DFT results

Task: estimate the r²SCAN result for MnCo [R-3m].
Answer: absorption cross section per unit volume of a small sphere in water from 400 to 700 nm 14 μm²/μm³ and absorption cross section per unit volume of a small sphere in water from 700 to 1350 nm 4.6 μm²/μm³

Task: estimate the r²SCAN result for NbNi2Zn2 [Cmmm].
Answer: absorption cross section per unit volume of a small sphere in water from 400 to 700 nm 15 μm²/μm³ and absorption cross section per unit volume of a small sphere in water from 700 to 1350 nm 3.6 μm²/μm³

Q: What does r²SCAN give for hexagonal CoGe₂Hf₆ [P-62m, #189]?
A: The absorption cross section per unit volume of a small sphere in water from 400 to 700 nm is 15 μm²/μm³ and the absorption cross section per unit volume of a small sphere in water from 700 to 1350 nm is 5.1 μm²/μm³.

Q: What does r²SCAN give for tetragonal Pd₂RhZr [P4/mmm, #123]?
A: The absorption cross section per unit volume of a small sphere in water from 400 to 700 nm is 6.8 μm²/μm³ and the absorption cross section per unit volume of a small sphere in water from 700 to 1350 nm is 4.0 μm²/μm³.

Task: estimate the r²SCAN result for monoclinic Ir₇Si₄Zr₃ [C2/m, #12].
Answer: absorption cross section per unit volume of a small sphere in water from 400 to 700 nm 10 μm²/μm³ and absorption cross section per unit volume of a small sphere in water from 700 to 1350 nm 4.1 μm²/μm³

Task: estimate the r²SCAN result for hexagonal AuBa₂Sn₂Zn [P-6m2, #187].
Answer: absorption cross section per unit volume of a small sphere in water from 400 to 700 nm 20 μm²/μm³ and absorption cross section per unit volume of a small sphere in water from 700 to 1350 nm 5.9 μm²/μm³

Q: What does r²SCAN give for Pd5Si3 [C2/c]?
A: The absorption cross section per unit volume of a small sphere in water from 400 to 700 nm is 18 μm²/μm³ and the absorption cross section per unit volume of a small sphere in water from 700 to 1350 nm is 5.9 μm²/μm³.

Q: What does r²SCAN give for LiSr2Pt4Si3 [P-4m2]?
A: The absorption cross section per unit volume of a small sphere in water from 400 to 700 nm is 27 μm²/μm³ and the absorption cross section per unit volume of a small sphere in water from 700 to 1350 nm is 7.2 μm²/μm³.